Relaxed structures from a DFT study of these cases:
- C on O's site with added H near the interface of amorphous HfO2 on amorphous InGaZn4O7
- C on O's site near the interface of amorphous HfO2 on amorphous InGaZn4O7

They can include metastable forms and reference structures, such as a clean host or a free molecule. Learned potentials proposed many of the starting structures, and made any amorphous part.

A periodic cell (CGa11HHf40In11O156Zn44, net moment 1 μB), relaxed in r2SCAN:
264
Lattice="11 0 0 0 11 0 0 0 26.5684" pbc="T T T"
O 4.396 8.615 0.114
O 2.958 6.457 0.65
O 10.944 7.114 0.555
In 1.467 2.528 0.85
O 6.768 8.962 0.903
O 9.705 9.494 0.869
Zn 0.121 10.802 1.049
Zn 7.338 7.104 1.114
O 6.17 5.551 1.304
O 1.888 9.986 1.258
Zn 5.891 1.793 1.443
Zn 2.866 8.364 1.438
O 1.283 4.485 1.474
O 5.177 10.973 1.518
In 7.975 10.502 1.596
O 10.841 1.573 2.007
Zn 4.415 5.978 1.972
Zn 3.316 0.05 2.104
Zn 10.146 7.907 2.183
O 7.777 1.439 2.3
O 2.611 1.837 2.463
O 5.352 3.263 2.542
Zn 5.532 9.112 2.501
O 8.877 4.118 2.655
Zn 6.901 4.355 2.691
Ga 9.278 2.356 2.766
O 8.401 7.248 2.78
O 4.218 7.783 2.846
Zn 1.443 5.154 3.236
O 3.429 5.396 3.597
O 0.081 6.477 3.638
O 7.028 9.936 3.567
Zn 0.967 1.823 3.708
In 3.714 3.196 3.74
O 10.269 9.146 3.872
O 3.95 10.547 3.962
In 9.017 5.693 4.115
Zn 5.749 0.212 4.346
O 1.694 3.501 4.437
O 9.94 1.853 4.493
O 2.171 8.321 4.524
Zn 8.194 8.687 4.477
O 7.062 4.864 4.611
Ga 3.6 7.015 4.587
Zn 10.148 10.914 4.667
Ga 0.388 7.918 4.753
O 5.018 2.03 4.997
O 1.248 0.266 5.06
Ga 2.715 9.996 5.142
Zn 6.353 3.337 5.462
O 8.254 7.168 5.667
O 5.037 7.352 5.677
Zn 1.026 4.645 5.926
O 10.031 4.923 5.853
O 8.87 10.326 6.013
Zn 9.544 3.031 6.088
Zn 6.502 6.111 6.1
O 2.367 6.053 6.239
O 5.971 10.803 6.352
Ga 1.162 1.303 6.625
O 0.079 7.895 6.558
Zn 4.646 1.284 6.733
O 7.749 2.378 6.686
Zn 5.335 8.942 6.725
Ga 7.674 0.46 6.838
O 0.426 2.941 6.931
O 5.34 4.456 6.882
O 3.251 9.434 6.858
In 9.447 6.512 7.31
Zn 10.148 9.518 7.302
O 2.835 1.075 7.371
Zn 3.676 5.222 7.455
Zn 1.993 7.609 7.513
O 0.108 0.21 7.686
O 7.614 5.473 7.981
O 6.311 8.268 8.326
In 6.602 3.578 8.397
Ga 2.631 10.4 8.449
O 5.208 1.968 8.487
O 7.757 0.195 8.637
Zn 0.608 3.816 8.732
O 10.671 5.521 8.743
O 9.384 8.323 8.699
O 3.493 6.818 8.822
O 2.572 4.088 8.857
O 1.491 8.979 8.866
Zn 3.284 2.302 9.18
Ga 0.227 0.852 9.424
Zn 4.601 8.295 9.427
Zn 5.748 0.415 9.454
In 6.676 6.37 9.618
O 4.168 10.186 9.567
In 7.686 9.25 9.725
O 2.024 0.718 9.802
O 10.608 2.508 9.818
O 5.319 4.8 10.117
In 10.905 8.815 10.221
Zn 8.235 1.237 10.299
O 7.365 3.029 10.408
In 3.278 5.458 10.428
O 10.127 10.766 10.36
Ga 10.196 5.84 10.457
O 8.361 6.048 10.907
O 5.98 7.914 10.858
O 6.844 10.831 10.922
O 3.963 2.072 11.049
O 0.421 7.045 11.18
Zn 5.53 3.205 11.33
O 8.886 8.774 11.469
In 3.398 10.962 11.512
Zn 8.324 4.184 11.691
O 10.336 4.486 11.725
Zn 10.644 2.572 11.762
O 2.244 4.568 12.007
O 1.637 9.824 11.978
O 3.642 6.873 12.133
O 8.927 1.362 12.236
Zn 2.019 7.973 12.181
Zn 9.496 10.464 12.206
Zn 2.585 2.66 12.371
Zn 8.209 7.336 12.547
Ga 5.127 7.912 12.568
O 4.807 9.755 12.649
H 6.992 2 12.687
Zn 6.609 10.648 12.877
O 0.857 1.859 13.03
Zn 0.248 5.595 13.068
C 7.731 1.353 13.172
O 5.412 3.487 13.31
O 6.45 6.889 13.419
O 3.623 0.955 13.473
O 8.245 4.271 13.634
Zn 2.933 5.334 13.643
Zn 1.136 10.885 13.697
O 1.428 7.077 13.813
O 9.562 6.762 13.892
O 10.218 9.994 13.915
Zn 6.4 4.999 13.968
O 7.197 9.334 14.258
O 2.729 3.31 14.366
Zn 10.825 8.175 14.382
Ga 8.34 2.587 14.547
Zn 4.105 10.272 14.563
Hf 4.445 2.393 14.724
O 10.888 4.461 14.696
O 4.512 8.194 14.777
O 2.2 9.662 14.889
Hf 0.832 2.677 15.055
Hf 8.716 10.187 15.348
Hf 9.222 5.394 15.365
O 9.845 1.975 15.499
O 3.053 5.769 15.517
Hf 2.594 7.741 15.521
Hf 6.462 7.806 15.529
O 1.209 0.818 15.58
O 7.192 5.861 15.658
O 4.859 0.733 15.937
O 4.956 3.8 16.135
O 8.503 8.277 16.141
O 8.081 3.655 16.159
O 0.648 7.909 16.215
O 7.647 0.613 16.325
O 10.255 9.996 16.605
O 1.736 3.325 16.807
Hf 1.328 10.318 16.906
O 5.956 9.181 16.978
O 5.354 6.639 17.061
Hf 3.295 4.66 17.204
O 9.757 6.013 17.211
O 2.9 8.848 17.258
Hf 8.8 2.057 17.427
Hf 6.546 4.76 17.445
Hf 10.121 8.034 17.532
Hf 5.919 0.15 17.577
O 2.022 0.727 18.115
O 10.207 3.503 18.201
Hf 4.496 8.003 18.218
O 10.303 0.993 18.317
O 7.32 3.057 18.429
O 2.955 6.308 18.354
Hf 0.951 2.316 18.542
O 4.866 4.364 18.558
O 0.299 9.441 18.699
O 7.664 0.522 18.806
O 7.632 5.892 18.802
O 8.711 8.736 18.902
O 4.811 9.982 18.907
O 5.152 1.564 19.183
O 2.335 3.856 19.188
Hf 9.515 5.14 19.255
O 0.281 6.902 19.329
Hf 9.424 10.614 19.6
O 5.616 7.498 19.852
Hf 4.202 3.268 20.116
Hf 1.832 5.715 20.116
Hf 7.656 7.728 20.297
Hf 7.232 2.075 20.374
Hf 1.089 8.808 20.415
Hf 4.387 0.017 20.522
O 0.703 2.027 20.546
O 8.639 3.731 20.526
O 2.428 10.337 20.58
O 10.965 4.706 20.741
O 2.75 7.593 20.677
O 9.03 1.2 20.807
O 9.001 6.471 20.952
O 5.894 3.472 21.132
O 10.91 10.387 21.091
O 3.379 1.69 21.204
O 3.544 4.994 21.216
O 8.38 9.569 21.268
O 6.224 0.516 21.35
Hf 10.094 2.779 21.577
Hf 4.694 7.43 21.702
Hf 1.624 0.731 21.894
O 4.722 9.501 21.878
O 10.975 8.015 22.075
O 6.726 8.037 22.16
O 1.402 5.947 22.335
Hf 10.205 5.933 22.515
O 5.76 5.927 22.621
O 7.775 2.512 22.678
Hf 6.604 10.082 22.718
O 10.845 1.174 22.949
O 1.71 3.215 22.934
Hf 9.914 9.89 22.885
Hf 6.55 4.109 23.005
O 1.65 9.739 23.051
O 10.296 3.969 23.217
Hf 2.919 4.652 23.154
O 8.274 5.509 23.445
O 3.587 7.335 23.391
Hf 1.554 7.723 23.481
O 4.623 3.51 23.639
O 8.301 10.906 23.56
O 2.361 0.989 23.835
O 8.861 8.276 23.776
Hf 7.116 7.109 24.099
O 5.736 0.602 24.19
Hf 0.537 2.457 24.513
O 10.952 6.73 24.478
O 6.078 8.913 24.495
Hf 7.746 1.522 24.661
O 2.448 5.686 24.844
O 10.782 9.7 24.772
Hf 4.073 1.895 24.853
Zn 9.152 4.151 24.927
O 7.208 3.604 24.988
O 9.543 2.1 25.103
Hf 1.863 10.421 25.096
O 5.61 6.11 25.233
O 2.126 8.385 25.316
Hf 3.917 7.144 25.483
O 2.414 2.936 25.583
O 10.993 4.109 25.745
Hf 9.851 8.113 25.662
O 3.7 0.045 25.773
O 8.186 7.021 25.909
O 0.81 0.912 26.055
Hf 5.577 10.18 26.067
O 7.298 0.374 26.303
Zn 5.923 4.402 26.281
O 5.152 2.588 26.358
Hf 1.097 5.654 26.413

A periodic cell (CGa11HHf40In11O156Zn44, charge +3), relaxed in r2SCAN:
264
Lattice="11 0 0 0 11 0 0 0 26.5684" pbc="T T T"
O 4.407 8.591 0.204
O 10.982 7.108 0.532
O 2.995 6.453 0.659
O 9.748 9.484 0.832
In 1.479 2.497 0.861
O 6.776 8.953 0.961
Zn 0.191 10.766 1.044
Zn 7.362 7.1 1.113
O 6.206 5.534 1.306
Zn 5.921 1.794 1.476
O 1.301 4.46 1.494
Zn 2.872 8.33 1.49
O 1.892 9.941 1.461
O 5.188 10.98 1.539
In 8.017 10.49 1.574
O 10.879 1.545 2.014
Zn 4.455 5.976 1.981
Zn 3.335 0.038 2.17
O 7.835 1.437 2.227
Zn 10.192 7.908 2.164
O 2.646 1.839 2.482
O 5.427 3.225 2.637
O 8.926 4.119 2.646
Zn 5.548 9.128 2.551
Ga 9.318 2.354 2.74
Zn 6.953 4.356 2.685
O 8.448 7.247 2.78
O 4.269 7.763 2.92
Zn 1.487 5.143 3.249
O 3.471 5.375 3.596
O 0.126 6.497 3.644
O 7.057 9.967 3.596
Zn 0.995 1.811 3.714
In 3.746 3.175 3.771
O 10.256 9.164 3.906
O 3.995 10.537 4.016
In 9.08 5.69 4.101
Zn 5.774 0.184 4.44
Zn 8.222 8.672 4.419
O 9.94 1.866 4.488
O 1.724 3.481 4.46
O 2.18 8.375 4.547
O 7.136 4.848 4.621
Ga 3.568 7.021 4.586
Zn 10.122 10.937 4.686
Ga 0.408 7.944 4.763
O 1.268 0.289 5.098
O 5.04 1.996 5.076
Ga 2.734 10.028 5.185
Zn 6.385 3.318 5.433
O 8.267 7.203 5.672
Zn 1.035 4.643 5.92
O 10.03 4.944 5.874
O 4.951 7.248 5.869
Zn 9.525 3.043 6.067
O 2.32 6.104 6.097
Zn 6.59 6.112 6.06
O 8.869 10.411 6.081
O 5.953 10.757 6.459
Ga 1.181 1.332 6.645
O 0.076 7.945 6.579
Zn 4.678 1.301 6.839
O 7.745 2.39 6.759
O 5.344 4.42 6.817
Ga 7.633 0.475 6.91
O 0.403 2.951 6.924
Zn 5.271 8.911 6.894
O 3.251 9.477 6.921
Zn 3.937 5.642 7.109
In 9.435 6.556 7.329
Zn 10.139 9.568 7.317
O 2.842 1.119 7.436
Zn 1.89 7.662 7.515
O 0.125 0.247 7.724
O 7.55 5.569 7.985
In 6.511 3.684 8.43
Ga 2.641 10.473 8.507
O 5.213 2 8.612
O 3.392 6.808 8.581
O 7.661 0.254 8.74
Zn 0.477 3.846 8.695
O 10.66 5.585 8.733
O 6.123 8.322 8.684
O 9.329 8.421 8.708
O 1.496 9.066 8.947
O 2.353 3.972 9.089
Zn 3.281 2.321 9.265
Ga 0.246 0.917 9.439
Zn 4.267 8.304 9.52
Zn 5.759 0.532 9.741
O 10.38 2.52 9.75
In 6.73 6.454 9.706
O 4.151 10.265 9.697
In 7.698 9.359 9.835
O 1.998 0.788 9.876
Zn 8.556 1.548 9.892
O 5.32 4.87 10.043
In 3.186 5.471 10.253
In 10.86 8.97 10.27
O 10.045 10.978 10.414
O 7.415 3.072 10.465
Ga 10.305 5.907 10.488
O 8.479 6.06 10.875
O 0.493 7.162 11.078
O 3.961 2.071 11.165
O 3.632 7.374 11.196
O 6.903 10.903 11.19
Zn 5.548 3.279 11.317
O 6.521 7.761 11.36
O 9.025 8.926 11.451
In 3.285 0.017 11.62
Zn 10.664 2.63 11.733
O 10.501 4.541 11.737
Zn 8.425 4.308 11.767
O 2.486 4.845 12.147
Zn 2.008 8.039 12.072
O 1.522 9.928 12.092
H 8.115 1.784 12.173
Zn 9.325 10.696 12.264
Zn 2.612 2.886 12.38
Ga 5.001 7.706 12.39
O 9.005 1.683 12.548
Zn 8.292 7.475 12.511
O 4.555 9.485 12.719
Zn 6.429 10.038 12.826
O 0.912 1.95 12.978
O 5.253 3.651 13.184
Zn 0.482 5.564 13.16
O 3.703 0.792 13.642
O 8.174 4.349 13.678
O 9.673 6.729 13.7
O 1.604 7.176 13.738
Zn 3.516 5.206 13.771
O 5.189 6.562 13.802
Zn 0.919 10.9 13.79
O 10.036 9.953 13.919
O 7.273 8.609 13.979
Zn 6.319 4.934 14.124
Zn 10.902 8.178 14.18
O 7.245 0.256 14.272
C 6.827 1.456 14.382
O 2.81 3.272 14.381
Zn 3.742 10.119 14.543
Ga 8.353 2.763 14.647
Hf 4.65 2.29 14.669
O 10.844 4.528 14.786
Hf 0.873 2.772 14.994
O 1.834 9.574 15.094
O 4.279 8.524 15.448
Hf 8.615 9.642 15.425
Hf 9.239 5.699 15.467
O 1.132 0.886 15.553
O 9.812 2.055 15.57
O 3.054 5.778 15.578
Hf 6.109 7.761 15.57
O 7.09 5.919 15.651
Hf 2.329 7.643 15.702
O 5.071 3.921 16.008
O 8.761 7.761 16.02
O 0.377 7.34 16.075
O 5.077 1.034 16.195
O 8.192 3.845 16.317
O 6.757 9.597 16.44
O 10.201 9.766 16.597
O 1.721 3.326 16.801
Hf 1.196 10.476 17.01
Hf 3.332 4.532 17.105
O 5.332 6.808 17.275
Hf 9.063 2.259 17.498
Hf 6.564 4.849 17.461
O 9.689 5.849 17.521
O 2.482 8.747 17.519
Hf 5.995 0.121 17.605
Hf 10.254 7.827 17.673
O 7.939 0.586 18.109
O 2.293 0.757 18.071
O 10.621 0.907 18.073
O 2.857 6.14 18.268
Hf 1.137 2.271 18.536
O 10.32 3.403 18.519
O 4.902 4.252 18.486
Hf 4.069 7.812 18.511
O 7.653 3.348 18.671
O 8.652 8.713 18.713
O 4.851 9.864 18.663
O 0.217 9.471 18.762
O 7.463 6.001 18.906
O 5.412 1.536 19.217
O 2.407 3.805 19.208
Hf 9.15 4.929 19.402
O 0.496 7.058 19.379
Hf 9.527 10.541 19.445
O 5.604 7.604 19.884
Hf 4.241 3.275 20.127
Hf 1.815 5.638 20.113
Hf 7.666 7.776 20.227
O 2.961 7.581 20.427
Hf 1.154 8.783 20.413
O 2.517 10.3 20.441
Hf 4.46 10.948 20.375
O 9.119 1.31 20.463
O 0.894 1.99 20.526
Hf 7.236 2.106 20.543
O 10.94 4.725 20.702
O 9.021 6.486 20.893
O 8.574 3.773 21.002
O 3.524 1.596 21.147
O 5.91 3.549 21.136
O 8.635 9.517 21.058
O 0.006 10.422 21.058
O 6.372 0.316 21.185
O 3.59 4.993 21.167
Hf 10.292 2.747 21.512
Hf 4.782 7.485 21.735
Hf 1.733 0.637 21.852
O 4.657 9.561 21.889
O 0.012 8.024 22.069
O 6.777 8.171 22.158
O 1.449 6.001 22.259
Hf 10.217 5.906 22.475
O 5.86 5.975 22.61
O 7.502 2.282 22.701
Hf 9.891 9.831 22.775
O 10.93 1.222 22.855
Hf 6.428 10.162 22.854
O 1.823 3.32 22.966
Hf 6.647 4.126 23.009
O 1.81 9.707 22.957
O 10.365 3.929 23.181
Hf 3.039 4.756 23.151
O 3.567 7.244 23.335
O 8.328 5.497 23.464
Hf 1.54 7.717 23.516
O 8.274 10.835 23.487
O 4.695 3.561 23.671
O 8.898 8.236 23.736
O 2.401 1.024 23.791
Hf 7.153 7.13 24.077
O 5.696 0.557 24.201
Hf 0.614 2.475 24.468
O 10.967 6.689 24.464
O 5.948 8.836 24.535
O 10.881 9.617 24.64
Hf 7.79 1.479 24.664
Hf 4.093 1.947 24.885
Zn 9.226 4.123 24.922
O 2.469 5.71 24.864
O 9.601 2.044 25.003
O 7.3 3.576 24.974
Hf 1.908 10.44 25.01
O 5.639 6.088 25.217
O 2.224 8.429 25.295
Hf 3.965 7.166 25.485
O 2.453 2.925 25.623
Hf 9.89 8.106 25.633
O 0.033 4.069 25.746
O 3.694 0.067 25.793
O 8.195 7.074 25.899
O 0.85 0.873 26.029
Hf 5.544 10.16 26.143
O 7.316 0.294 26.257
Zn 5.987 4.406 26.252
O 5.232 2.583 26.366
Hf 1.134 5.624 26.436

A periodic cell (CGa11HHf40In11O156Zn44, charge +2, net moment 1 μB), relaxed in r2SCAN:
264
Lattice="11 0 0 0 11 0 0 0 26.5684" pbc="T T T"
O 4.392 8.617 0.107
O 10.985 7.105 0.533
O 2.995 6.439 0.592
In 1.436 2.522 0.84
O 9.712 9.461 0.838
O 6.763 8.907 0.884
Zn 0.104 10.797 0.99
Zn 7.329 7.054 1.08
O 1.886 9.988 1.131
O 6.167 5.5 1.303
Zn 5.922 1.761 1.387
O 1.325 4.484 1.448
Zn 2.833 8.348 1.353
O 5.202 10.949 1.469
In 7.967 10.444 1.575
Zn 4.402 5.952 1.943
Zn 3.326 0.046 1.989
O 10.822 1.534 1.991
Zn 10.157 7.872 2.155
O 7.759 1.376 2.297
O 2.571 1.783 2.443
O 5.312 3.173 2.522
Zn 5.493 9.1 2.463
O 8.857 4.053 2.601
Zn 6.864 4.259 2.667
Ga 9.261 2.294 2.755
O 8.412 7.2 2.755
O 4.151 7.777 2.805
Zn 1.451 5.143 3.205
O 7.024 9.878 3.548
O 3.431 5.377 3.598
O 0.088 6.471 3.607
Zn 0.939 1.748 3.708
In 3.684 3.132 3.722
O 3.968 10.535 3.847
O 10.234 9.132 3.878
In 9.001 5.616 4.042
Zn 5.766 0.211 4.308
O 1.66 3.457 4.364
Zn 8.178 8.59 4.409
O 9.904 1.786 4.492
Ga 3.556 7.041 4.517
O 7.054 4.72 4.586
O 2.153 8.35 4.646
Ga 0.367 7.904 4.74
Zn 10.077 10.863 4.745
O 4.931 1.992 5.076
Ga 2.744 10.059 5.076
O 1.252 0.286 5.167
Zn 6.296 3.262 5.552
O 8.147 7.081 5.638
O 4.96 7.343 5.649
Zn 0.998 4.575 5.831
O 9.99 4.863 5.778
Zn 6.417 6.082 5.897
Zn 9.515 2.976 6.075
O 8.941 10.242 6.193
O 2.287 5.951 6.255
O 6.108 10.777 6.278
O 10.93 7.778 6.504
Zn 5.43 8.947 6.598
Zn 4.557 1.018 6.736
Ga 1.089 1.316 6.735
O 3.579 9.908 6.736
O 7.788 2.294 6.783
O 0.384 2.98 6.92
Ga 7.726 0.389 6.953
O 5.497 4.561 6.961
In 9.41 6.399 7.217
Zn 3.742 5.252 7.368
Zn 10.335 9.452 7.404
O 2.721 1.197 7.618
Zn 1.599 7.142 7.723
O 10.895 0.363 7.801
O 7.898 5.278 8.22
O 6.335 8.12 8.208
O 5.275 1.908 8.399
In 6.722 3.476 8.448
Ga 2.657 10.379 8.363
O 1.448 8.96 8.464
Zn 0.709 4.035 8.601
O 2.67 4.11 8.749
O 10.966 5.85 8.679
O 7.56 0.041 8.803
O 3.399 6.735 8.821
O 9.623 8.33 8.943
Zn 3.455 2.407 9.088
Zn 4.54 8.215 9.212
Zn 5.656 0.352 9.489
Ga 0.109 1.047 9.514
In 7.76 9.043 9.49
O 4.132 10.106 9.545
In 6.65 6.22 9.589
O 1.703 0.178 9.914
O 10.958 2.779 9.853
O 5.411 4.575 10.164
In 0.382 9.342 10.241
Ga 10.188 6.363 10.309
Zn 8.168 1.136 10.45
O 7.617 3.003 10.446
In 3.401 5.294 10.4
O 9.912 0.03 10.55
O 5.753 7.734 10.696
O 3.823 1.93 10.946
O 8.356 6.342 10.892
O 0.275 7.541 11.212
O 6.372 0.653 11.286
Zn 5.719 2.671 11.387
In 3.34 10.88 11.5
Zn 0.452 3.331 11.607
Zn 8.488 4.356 11.57
O 10.394 4.92 11.565
O 8 9.164 11.566
O 2.233 4.353 11.892
O 3.464 6.69 12.111
O 1.577 9.83 12.164
Zn 1.927 7.933 12.286
Zn 9.388 10.28 12.294
Ga 4.969 7.699 12.356
Zn 2.72 2.499 12.484
Zn 6.479 10.123 12.502
Zn 8.057 7.46 12.611
O 4.604 9.5 12.58
O 8.601 1.155 12.81
O 0.783 2.046 13.024
Zn 10.925 5.782 13.207
O 5.572 3.253 13.306
O 6.222 6.889 13.438
O 3.62 0.864 13.484
O 8.236 4.498 13.534
Zn 2.731 5.33 13.579
C 7.789 1.514 13.678
H 6.874 0.905 13.838
O 9.486 6.977 13.843
Zn 0.945 10.932 13.81
Zn 6.339 4.966 13.875
O 1.399 7.013 13.87
O 10.057 10.023 14.009
O 7.221 9.294 14.171
O 2.794 3.326 14.384
Zn 10.844 8.295 14.512
Zn 3.896 10.22 14.573
Hf 4.499 2.356 14.75
Ga 8.489 3.045 14.654
O 10.705 4.628 14.803
Hf 0.76 2.816 14.997
O 4.358 8.379 15.091
O 1.921 9.559 15.062
O 3.154 5.777 15.445
O 1.176 0.922 15.541
Hf 6.236 7.829 15.546
O 9.891 2.217 15.585
Hf 9.126 5.824 15.592
O 7.001 5.891 15.641
Hf 8.531 9.906 15.633
Hf 2.432 7.65 15.747
O 4.911 0.711 15.911
O 4.995 3.77 16.123
O 8.648 7.844 16.137
O 7.785 0.742 16.218
O 0.479 7.41 16.223
O 8.127 3.879 16.297
O 10.31 9.736 16.573
O 6.707 9.444 16.728
O 1.648 3.398 16.774
Hf 1.254 10.482 16.991
Hf 3.258 4.597 17.081
O 5.281 6.887 17.205
Hf 8.887 2.127 17.448
O 2.647 8.869 17.441
Hf 6.061 0.193 17.482
Hf 6.482 4.882 17.471
O 9.71 5.91 17.553
Hf 10.269 7.902 17.751
O 2.187 0.836 18.086
O 10.459 0.913 18.102
O 2.78 6.258 18.133
Hf 1.01 2.347 18.522
O 10.196 3.39 18.457
O 4.811 4.413 18.502
Hf 4.129 7.887 18.515
O 7.571 3.367 18.626
O 4.895 9.915 18.646
O 7.79 0.689 18.726
O 7.441 6.023 18.844
O 8.715 8.818 18.811
O 0.279 9.541 18.789
O 5.261 1.591 19.102
O 2.352 3.853 19.153
Hf 9.099 4.899 19.359
O 0.498 7.125 19.406
Hf 9.525 10.63 19.583
O 5.631 7.592 19.87
Hf 4.223 3.257 20.07
Hf 1.809 5.673 20.075
Hf 7.666 7.815 20.229
Hf 4.455 10.984 20.329
O 2.977 7.599 20.388
O 0.865 2.008 20.513
Hf 7.263 2.065 20.457
Hf 1.16 8.816 20.453
O 2.515 10.325 20.461
O 9.159 1.319 20.715
O 10.923 4.744 20.653
O 9.025 6.509 20.813
O 8.538 3.792 21.001
O 5.901 3.515 21.056
O 3.559 4.997 21.122
O 10.989 10.424 21.115
O 6.294 0.407 21.189
O 3.497 1.625 21.15
O 8.506 9.599 21.191
Hf 10.3 2.79 21.549
Hf 4.775 7.494 21.721
O 4.72 9.555 21.824
Hf 1.741 0.671 21.869
O 10.96 8.038 22.092
O 6.785 8.102 22.137
O 1.443 6.028 22.21
Hf 10.207 5.941 22.414
O 5.778 5.956 22.627
O 7.471 2.278 22.708
Hf 6.549 10.14 22.749
O 10.948 1.247 22.881
O 1.817 3.303 22.94
Hf 6.691 4.133 22.899
Hf 9.902 9.88 22.859
O 1.782 9.705 22.972
Hf 3.05 4.737 23.096
O 10.367 3.99 23.194
O 8.317 5.565 23.327
O 3.551 7.304 23.314
Hf 1.521 7.72 23.51
O 8.304 10.892 23.548
O 4.7 3.551 23.607
O 2.394 1.001 23.813
O 8.857 8.302 23.792
Hf 7.144 7.111 24.08
O 5.726 0.511 24.16
Hf 0.621 2.471 24.474
O 10.946 6.69 24.461
O 5.985 8.841 24.46
Hf 7.741 1.535 24.662
O 10.87 9.638 24.7
Hf 4.108 1.941 24.811
O 2.459 5.708 24.792
O 7.331 3.684 24.908
Zn 9.247 4.141 24.919
O 9.575 2.082 24.992
Hf 1.917 10.428 25.098
O 5.64 6.118 25.233
O 2.17 8.39 25.304
Hf 3.958 7.165 25.43
O 2.492 2.914 25.616
Hf 9.869 8.095 25.644
O 3.728 0.086 25.77
O 0.053 4.061 25.753
O 8.216 6.979 25.887
O 0.819 0.915 26.009
Hf 5.579 10.162 26.041
O 5.34 2.551 26.245
Zn 6.002 4.414 26.209
O 7.321 0.314 26.269
Hf 1.14 5.646 26.383
